Simulation summary

Calculations on the (110) facet of InSnI3 [C2/m, monoclinic] (4.3 Å thick) with HSE06 yield a calculated band gap Eg of 3.21 eV.
Calculations on the (110) facet of TiTaWRu [P4mm, tetragonal] (8.9 Å thick) with HSE06 yield a calculated band gap Eg of 0.00 eV.
With HSE06, we obtain for the (10-10) facet of BaRh2Sn [P6_3/mmc, hexagonal] (11.8 Å thick) a calculated band gap Eg of 0.00 eV.
With HSE06, we obtain for CoPtAl2 [P2_1, monoclinic] a calculated band gap Eg of 0.00 eV.
With HISS, we obtain for the (100) facet of Mg5HfAu6 [C2/m, monoclinic] (7.0 Å thick) a calculated band gap Eg of 0.00 eV.
With HISS, we obtain for a (0001) film of Co (about 10 Å thick, with Ir for the outermost Co) a calculated band gap Eg of 0.00 eV.
Calculations on the (100) facet of CaAu4Cd2 [I4/mmm, tetragonal] (10.6 Å thick) with v2-sregTM yield a calculated band gap Eg of 0.00 eV.
With HISS, we obtain for MgZrN2 [I4_1/amd, tetragonal] a calculated band gap Eg of 2.17 eV.